Computed values

DFT (PBEsol) run on nitrogen solute at the Σ7 CSL symmetric tilt boundary (321)[1̄11] in fcc copper, one segregated atom for every 0.96 nm² of boundary (remark: only its sign in r2SCAN was checked against measurements) finished: Δ(2γ_int) per solute atom in the Rice-Wang model, solute at its most stable site on either fracture surface (negative = embrittling) = -0.57 eV
RPBE run on nickel at the coincidence-lattice interface of molybdenum (110) with the nitrogen-terminated (0001) face of WC-type TaN, one impurity atom per 1.05 nm², near-coincidence match of 15:14 surface cells, in-plane rotation 0.4°, misfit accommodated by straining TaN 1.4% and -0.7% (remark: the same calculation in r2SCAN missed its lab check; an idealized interface, with no sites tried inside the TaN; the fracture surfaces are metastable) finished: ΔW_sep per solute atom (Rice-Wang), solute on the Mo fracture surface, negative for embrittlement = -0.84 eV
rev-vdW-DF2 run on In at the coincidence interface of Cu(111) with two sheets of graphene, one solute atom per 0.66 nm², matched at 12:13 surface cells, rotated by 16.1°, graphene strained by -1.5% and -1.5% (remark: the same calculation in r2SCAN missed its lab check; an idealized interface, with no sites tried inside the graphene) finished: Rice-Wang strengthening energy per solute atom (negative if embrittling) with the solute on the graphene fracture surface = 2.09 eV
r2SCAN meta-GGA run on Cu at the coincidence interface between Ir(111) and bcc Ta(110), area per solute 0.77 nm², surface cell ratio 6:5, relative rotation 19.5°, residual Ta strain 0.8% / -1.3% (remark: this method missed its lab check; an idealized interface, with no sites tried inside the Ta; the conductor would break within itself first) finished: ΔW_sep per solute atom (Rice-Wang), solute on the Ir fracture surface, negative for embrittlement = -0.17 eV, W_sep(segregated) − W_sep(clean), solute on the Ir free surface = -0.04 J/m2
DFT (PBEsol) run on Zr at the Cu/rock-salt TaN coincidence interface (Cu(111) ∥ TaN(111), Ta-terminated), one impurity atom per 0.72 nm², near-coincidence match of 13:9 surface cells, in-plane rotation 13.9°, misfit accommodated by straining TaN -2.3% and -2.3% (remark: the same calculation in r2SCAN missed its lab check; an idealized interface, with no sites tried inside the TaN; the partner has distorted; the conductor would break within itself first) finished: ΔW_sep per solute atom (Rice-Wang), solute on the Cu fracture surface, negative for embrittlement = 0.06 eV
RPBE run on platinum at the Σ3 (112)[11̄0] symmetric tilt grain boundary in fcc rhodium, one segregated atom for every 0.71 nm² of boundary (remark: only its sign in r2SCAN was checked against measurements) finished: Δ(2γ_int) per solute atom in the Rice-Wang model, solute at its most stable site on either fracture surface (negative = embrittling) = -0.27 eV
RPBE run on Sb at the Σ19 (116)[1-10] symmetric tilt grain boundary in bcc Mo, one solute atom per 0.61 nm² (remark: only its sign in r2SCAN was checked against measurements) finished: Δ(2γ_int) per solute atom in the Rice-Wang model, solute at its most stable site on either fracture surface (negative = embrittling) = -2.08 eV
DFT (PBEsol) run on Cu substituting for Ni at the Σ5 (210)[001] symmetric tilt grain boundary in fluorite NiSi2, one solute atom per 1.30 nm² (remark: not checked against measurements; the fracture surfaces are metastable; the cut leaves faces that lie above the crystal's plain ones) finished: Δ(2γ_int) per solute atom in the Rice-Wang model, solute at its most stable site on either fracture surface (negative = embrittling) = -0.59 eV
RPBE run on Σ5 (310)[001] symmetric tilt CSL boundary in L1₂ Al₃Sc with Sc substituted by Ni, one segregated atom for every 1.06 nm² of boundary (remark: not checked against measurements) finished: Δ(2γ_int) per solute atom in the Rice-Wang model, solute at its most stable site on either fracture surface (negative = embrittling) = -0.24 eV
r2SCAN meta-GGA run on C on an interstitial site of the Al-terminated θ-CuAl₂(001) / Ta-terminated WC-type TaN(0001) coincidence interface, one impurity atom per 1.08 nm², near-coincidence match of 3:15 surface cells, in-plane rotation 15°, misfit accommodated by straining TaN 0.1% and -3.7% (remark: this method missed its lab check; an idealized interface, with no sites tried inside the TaN; the fracture surfaces are metastable; may depend strongly on the coverage; the host has moments that may be an artifact; the conductor would break within itself first) finished: change in Griffith work of interfacial separation per solute atom (Rice-Wang, negative if embrittling), solute on the CuAl₂ fracture surface = -0.32 eV, ΔW_sep/A, solute on the CuAl₂ fracture surface = -0.05 J/m2
r2SCAN meta-GGA run on Ag at the coincidence interface between Ru(0001) and bcc Ta(110), area per solute 0.76 nm², surface cell ratio 6:5, relative rotation 19.5°, residual Ta strain 0.2% / -1.8% (remark: this method missed its lab check; an idealized interface, with no sites tried inside the Ta; the conductor would break within itself first) finished: ΔW_sep per solute atom (Rice-Wang), solute on the Ta fracture surface, negative for embrittlement = -1.75 eV, W_sep(segregated) − W_sep(clean), solute on the Ta free surface = -0.37 J/m2
RPBE run on Cl segregated to the coincidence interface between Ru(0001) and N-terminated TaN(0001) in the WC structure, one impurity atom per 1.01 nm², near-coincidence match of 16:13 surface cells, in-plane rotation 13.9°, misfit accommodated by straining TaN 2.2% and 2.2% (remark: the same calculation in r2SCAN missed its lab check; an idealized interface, with no sites tried inside the TaN; the fracture surfaces are metastable) finished: ΔW_sep per solute atom (Rice-Wang), solute on the Ru fracture surface, negative for embrittlement = -3.86 eV
RPBE run on Cl substituting for Si at the metastable form of the coincidence interface of C54 TiSi2(001) with N-terminated TiN(111), one solute atom per 1.38 nm², matched at 7:19 surface cells, rotated by 4.2°, TiN strained by -3.1% and -3.6%, with a the shortest axis and c the longest (remark: the same calculation in r2SCAN missed its lab check; an idealized interface, with no sites tried inside the TiN; the clean interface may be only metastable; the fracture surfaces are metastable; the conductor would break within itself first) finished: change in Griffith work of interfacial separation per solute atom (Rice-Wang, negative if embrittling), solute on the TiSi₂ fracture surface = -3.03 eV
DFT (PBEsol) run on Cl at the Σ17 (530)/[001] STGB of body-centered cubic W, one segregated atom for every 0.88 nm² of boundary (remark: only its sign in r2SCAN was checked against measurements) finished: Δ(2γ_int) per solute atom in the Rice-Wang model, solute at its most stable site on either fracture surface (negative = embrittling) = -4.71 eV
r2SCAN meta-GGA run on Cu-for-Si substitution at the CSL interface of tetragonal WSi₂(110) and WC-type TaN(0001) (Ta-terminated), one impurity atom per 0.71 nm², near-coincidence match of 4:9 surface cells, in-plane rotation 0.2°, misfit accommodated by straining TaN 3.1% and 2.3% (remark: this method missed its lab check; an idealized interface, with no sites tried inside the TaN; the host has moments that may be an artifact; the conductor would break within itself first) finished: change in Griffith work of interfacial separation per solute atom (Rice-Wang, negative if embrittling), solute on the WSi₂ fracture surface = 0.20 eV, ΔW_sep/A, solute on the WSi₂ fracture surface = 0.05 J/m2
DFT (PBEsol) run on Ti at the Σ5 (001) twist grain boundary in fcc Al, one segregated atom for every 0.80 nm² of boundary (remark: only its sign in r2SCAN was checked against measurements; may depend on the cell's size) finished: Δ(2γ_int) per solute atom in the Rice-Wang model, solute at its most stable site on either fracture surface (negative = embrittling) = 0.25 eV
DFT (PBEsol) run on Ru substituting for Co at the coincidence interface of B20 CoSi(001) with O-terminated α-quartz SiO2(0001), one solute atom per 1.54 nm², matched at 8:7 surface cells, rotated by 0°, SiO2 strained by 2.9% and 1.8% (remark: the same calculation in r2SCAN missed its lab check; an idealized interface, with no sites tried inside the SiO2; the partner has distorted; the host has moments that may be an artifact; the interface was relaxed in a higher electronic state; the conductor would break within itself first; the fracture surfaces are metastable; the bare oxygen-rich face may have a lower form) finished: change in Griffith work of interfacial separation per solute atom (Rice-Wang, negative if embrittling), solute on the CoSi fracture surface = -0.16 eV
DFT (PBEsol) run on magnesium at the coincidence-lattice interface of iridium (111) with the oxygen-terminated (0001) face of α-quartz SiO₂, one impurity atom per 0.83 nm², near-coincidence match of 13:4 surface cells, in-plane rotation 13.9°, misfit accommodated by straining SiO₂ -0.4% and -0.4% (remark: the same calculation in r2SCAN missed its lab check; an idealized interface, with no sites tried inside the SiO2; the partner has distorted; a lower, rearranged form isn't counted; the fracture surfaces are metastable; the bare oxygen-rich face may have a lower form) finished: ΔW_sep per solute atom (Rice-Wang), solute on the Ir fracture surface, negative for embrittlement = 1.70 eV
DFT (PBEsol) run on zinc at the coincidence-lattice interface of rhodium (111) with the tantalum-terminated (0001) face of WC-type TaN, one impurity atom per 1.00 nm², near-coincidence match of 16:13 surface cells, in-plane rotation 13.9°, misfit accommodated by straining TaN 1.5% and 1.5% (remark: the same calculation in r2SCAN missed its lab check; an idealized interface, with no sites tried inside the TaN; the conductor would break within itself first) finished: change in Griffith work of interfacial separation per solute atom (Rice-Wang, negative if embrittling), solute on the TaN fracture surface = 0.07 eV
r2SCAN meta-GGA run on manganese at the coincidence-lattice interface of molybdenum (110) with the (0001) face of β-phase Si₃N₄, one impurity atom per 1.05 nm², near-coincidence match of 15:2 surface cells, in-plane rotation 19.5°, misfit accommodated by straining Si₃N₄ 3.6% and 1.5% (remark: this method missed its lab check; an idealized interface, with no sites tried inside the Si3N4; the fracture surfaces are metastable; the parted face has a broken bond, near which the guest sits; includes a transfer of charge that parted faces wouldn't have) finished: change in Griffith work of interfacial separation per solute atom (Rice-Wang, negative if embrittling), solute on the Si₃N₄ fracture surface = -2.00 eV, ΔW_sep/A, solute on the Si₃N₄ fracture surface = -0.30 J/m2
DFT (PBEsol) run on Si at the coincidence interface of Cu(111) with Ti(0001), one solute atom per 0.66 nm², matched at 4:3 surface cells, rotated by 30°, Ti strained by -0.6% and -0.6% (remark: the same calculation in r2SCAN missed its lab check; an idealized interface, with no sites tried inside the Ti; the conductor would break within itself first) finished: ΔW_sep per solute atom (Rice-Wang), solute on the Cu fracture surface, negative for embrittlement = -0.03 eV
DFT (PBEsol) run on Ni→Al substitution (Ni in place of Al) at the Σ3 (112)[11̄0] symmetric tilt GB in CsCl-structure IrAl, one segregated atom for every 0.88 nm² of boundary (remark: not checked against measurements) finished: Δ(2γ_int) per solute atom in the Rice-Wang model, solute at its most stable site on either fracture surface (negative = embrittling) = 0.96 eV
r2SCAN meta-GGA run on Ni substituting for Si at the (112)[1-10] symmetric tilt grain boundary in C11b MoSi2, one solute atom per 0.82 nm² (remark: not checked against measurements) finished: Δ(2γ_int) per solute atom in the Rice-Wang model, solute at its most stable site on either fracture surface (negative = embrittling) = 0.30 eV, solute-induced change in work of separation, with the solute at its most stable site on either fracture surface = 0.06 J/m2, surface segregation energy from a substitutional site in bulk MoSi₂, solute at its most stable site on either fracture surface (negative if bound) = -0.86 eV
r2SCAN meta-GGA run on titanium at the Σ3 (112)[11̄0] symmetric tilt grain boundary in fcc iridium, one segregated atom for every 0.72 nm² of boundary (remark: only its sign was checked against measurements) finished: Δ(2γ_int) per solute atom in the Rice-Wang model, solute at its most stable site on either fracture surface (negative = embrittling) = -0.40 eV, solute-induced change in work of separation, with the solute at its most stable site on either fracture surface = -0.09 J/m2
DFT (PBEsol) run on Al substituting for Ti at the Σ3 (112)[1-10] symmetric tilt grain boundary in rock-salt TiN, one segregated atom for every 0.88 nm² of boundary (remark: not checked against measurements) finished: Δ(2γ_int) per solute atom in the Rice-Wang model, solute at its most stable site on either fracture surface (negative = embrittling) = -0.13 eV
r2SCAN meta-GGA run on Si-site Ni at the symmetric tilt grain boundary with (114) boundary plane and [11̄0] tilt axis in C11b WSi₂, one segregated atom for every 0.82 nm² of boundary (remark: not checked against measurements; the fracture surfaces are metastable) finished: effect of solute on work of separation, per solute atom, Rice-Wang (positive = cohesion-enhancing, negative = embrittling), without solute rearrangement to other surface sites = 1.62 eV, solute-induced change in work of separation, without solute migration to a more stable surface site = 0.32 J/m2, E(solute at its as-cleaved free-surface site) − E(solute substituted in bulk WSi₂) = -0.36 eV
DFT (PBEsol) run on Mo-site S substitution at the coincidence interface joining tetragonal MoSi₂(110) to Ru(0001), area per solute 1.24 nm², surface cell ratio 7:19, relative rotation 4.2°, residual Ru strain 1.6% / 1.3% (remark: the same calculation in r2SCAN missed its lab check; an idealized interface, with no sites tried inside the Ru; the conductor would break within itself first) finished: ΔW_sep per solute atom (Rice-Wang), solute on the Ru fracture surface, negative for embrittlement = -3.60 eV
DFT (PBEsol) run on Br at the coincidence interface of Cu(111) with Ru(0001), one solute atom per 0.72 nm², matched at 13:12 surface cells, rotated by 16.1°, Ru strained by -2.7% and -2.7% (remark: the same calculation in r2SCAN missed its lab check; an idealized interface, with no sites tried inside the Ru; the conductor would break within itself first) finished: ΔW_sep per solute atom (Rice-Wang), solute on the Cu fracture surface, negative for embrittlement = -3.41 eV
DFT (PBEsol) run on W at the coincidence boundary between Ir (111) and hexagonal wurtzite AlN (0001̄) terminated by N, one impurity atom per 0.77 nm², near-coincidence match of 4:3 surface cells, in-plane rotation 30°, misfit accommodated by straining AlN 1% and 1% (remark: the same calculation in r2SCAN missed its lab check; an idealized interface, with no sites tried inside the AlN; the fracture surfaces are metastable; includes a transfer of charge that parted faces wouldn't have) finished: change in Griffith work of interfacial separation per solute atom (Rice-Wang, negative if embrittling), solute on the AlN fracture surface = -1.07 eV
r2SCAN meta-GGA run on molybdenum at the coincidence-lattice interface of iridium (111) with the (0001) face of β-phase Si₃N₄, one impurity atom per 1.60 nm², near-coincidence match of 25:3 surface cells, in-plane rotation 30°, misfit accommodated by straining Si₃N₄ 3.2% and 3.2% (remark: this method missed its lab check; an idealized interface, with no sites tried inside the Si3N4; the fracture surfaces are metastable) finished: ΔW_sep per solute atom (Rice-Wang), solute on the Ir fracture surface, negative for embrittlement = 0.04 eV, W_sep(segregated) − W_sep(clean), solute on the Ir free surface = 0.00 J/m2
r2SCAN meta-GGA run on Pd in hcp Ru at the symmetric tilt grain boundary with boundary plane (101̄1) and rotation axis [12̄10], one segregated atom for every 0.66 nm² of boundary (remark: only its sign was checked against measurements) finished: Δ(2γ_int) per solute atom in the Rice-Wang model, solute at its most stable site on either fracture surface (negative = embrittling) = -0.99 eV, solute-induced change in work of separation, with the solute at its most stable site on either fracture surface = -0.24 J/m2
RPBE run on argon segregated at the Mo(001)∥TiN(001) coincidence interface, one impurity atom per 0.79 nm², near-coincidence match of 8:9 surface cells, in-plane rotation 45°, misfit accommodated by straining TiN -0.7% and -0.7% (remark: the same calculation in r2SCAN missed its lab check; an idealized interface, with no sites tried inside the TiN; a lower, rearranged form isn't counted) finished: ΔW_sep per solute atom (Rice-Wang), solute on the Mo fracture surface, negative for embrittlement = -4.87 eV